Q: What does DFT-r2SCAN give for the 99Ru Mössbauer spectrum of Y2MoRu5B2 (space group P4/mbm)?
A: The average isomer shift relative to Ru metal is -0.15 mm/s.

Q: What does DFT-r2SCAN give for the 99Ru Mössbauer resonance in tetragonal GaRu3W2 (space group #123)?
A: The average isomer shift relative to Ru metal is -0.14 mm/s.

Q: What does DFT-r2SCAN give for the 99Ru Mössbauer resonance in tetragonal NiRu4Y5 (space group #123)?
A: The average isomer shift relative to Ru metal is -0.18 mm/s.

Q: What does DFT-r2SCAN give for the 99Ru Mössbauer resonance in orthorhombic Al6CoRu5 (space group #71)?
A: The average isomer shift relative to Ru metal is -0.37 mm/s.

Task: estimate the DFT-r2SCAN result for the 99Ru Mössbauer resonance in tetragonal PdRu5V4 (space group #123).
Answer: average isomer shift relative to Ru metal 0.03 mm/s

Q: What does DFT-r2SCAN give for the 99Ru Mössbauer resonance in low-temperature Ge3Ru2?
A: The average isomer shift relative to Ru metal is -0.54 mm/s.

Q: What does DFT-r2SCAN give for the 99Ru Mössbauer resonance in tetragonal B2MgNb2Ru5 (space group #127)?
A: The average isomer shift relative to Ru metal is -0.18 mm/s.

Q: What does DFT-r2SCAN give for the 99Ru Mössbauer resonance in orthorhombic AsRuSc (space group #46)?
A: The average isomer shift relative to Ru metal is -0.53 mm/s.

Q: What does DFT-r2SCAN give for the 99Ru Mössbauer resonance in orthorhombic MoNb6Ru5 (space group #71)?
A: The average isomer shift relative to Ru metal is 0.03 mm/s.

Q: What does DFT-r2SCAN give for the 99Ru Mössbauer resonance in cubic Ru7Sb6Ti4 (space group #229)?
A: The average isomer shift relative to Ru metal is -0.53 mm/s.

Task: estimate the DFT-r2SCAN result for the 99Ru Mössbauer spectrum of Y2Ru5SnB2 (space group P4/mbm).
Answer: average isomer shift relative to Ru metal -0.34 mm/s

Q: What does DFT-r2SCAN give for the 99Ru Mössbauer resonance in tetragonal B2MgRu5Zr2 (space group #127)?
A: The average isomer shift relative to Ru metal is -0.21 mm/s.